r2SCAN predicts that a Zn atom (bonded to 4 O; 3.39 Å from the defect) at interstitial H (charge +1; as a hydroxyl; nearest metals Zn at 2.4 Å, Zn at 2.4 Å, Ga at 2.7 Å, In at 2.9 Å and Zn at 3.4 Å) in amorphous InGaZnO4 of low density (4.75 g/cm³) (remark: such values missed their lab check; a learned potential made the glass; the sign means little, as η is near 1) has a C_Q(⁶⁷Zn) of 33.7 MHz and an asymmetry parameter of the nuclear quadrupole interaction of 0.96.